With binary-encounter-Bethe (BEB) theory on G0W0 levels//ωB97X-D3(BJ), we obtain for gaseous SnH(OH)2 (name: hydridodihydroxotin) (remark: not checked against measurements) a Maxwellian electron-impact ionization rate coefficient at Te = 2 eV of 2.4e-16 m³/s, a Maxwellian electron-impact ionization rate coefficient at Te = 3 eV of 1.9e-15 m³/s, a Maxwellian electron-impact ionization rate coefficient at Te = 5 eV of 1.2e-14 m³/s and a Maxwellian electron-impact ionization rate coefficient at Te = 10 eV of 5.9e-14 m³/s.

Calculations on gaseous AsHF2 (name: difluoroarsine) with binary-encounter-Bethe (BEB) theory on G0W0 levels//ωB97X-D3(BJ) (remark: not checked against measurements) yield a Maxwellian electron-impact ionization rate coefficient at Te = 2 eV of 5.6e-17 m³/s, a Maxwellian electron-impact ionization rate coefficient at Te = 3 eV of 6e-16 m³/s, a Maxwellian electron-impact ionization rate coefficient at Te = 5 eV of 5e-15 m³/s and a Maxwellian electron-impact ionization rate coefficient at Te = 10 eV of 3.2e-14 m³/s.